Simulation summary

Task: estimate the r2SCAN result for tetragonal praseodymium nickel antimonide (PrNi2Sb2) (space group No. 139).
Answer: ρλ along the worst axis 18.3 ×10⁻¹⁶ Ω m²

Q: What does r2SCAN+rVV10 give for monoclinic mercury indium telluride (HgIn2Te2) (space group No. 11)?
A: The ρλ along the worst axis is 27.9 ×10⁻¹⁶ Ω m².

Task: estimate the r2SCAN result for tetragonal calcium iridium germanide (Ca2IrGe2) (space group No. 127).
Answer: ρλ along the worst axis 37.2 ×10⁻¹⁶ Ω m²

Task: estimate the r2SCAN+rVV10 result for monoclinic Ba6PTe2Br3 (space group No. 12).
Answer: ρλ along the worst axis 38.7 ×10⁻¹⁶ Ω m²

Task: estimate the r2SCAN result for tetragonal tantalum rhodium boride (Ta2RhB2) (space group No. 127).
Answer: ρλ along the worst axis 18.6 ×10⁻¹⁶ Ω m²

Task: estimate the r2SCAN result for orthorhombic iron germanide (Fe15Ge) (space group No. 65).
Answer: ρλ along the worst axis 15.1 ×10⁻¹⁶ Ω m² and transport spin polarisation 50 %

Q: What does r2SCAN give for hexagonal intermetallic CaLaAu (space group No. 189)?
A: The ρλ along the worst axis is 27.6 ×10⁻¹⁶ Ω m² and the transport spin polarisation is -1 %.

Q: What does r2SCAN give for rhombohedral intermetallic La2ScCo9 (space group No. 166)?
A: The ρλ along the worst axis is 20.8 ×10⁻¹⁶ Ω m² and the transport spin polarisation is 51 %.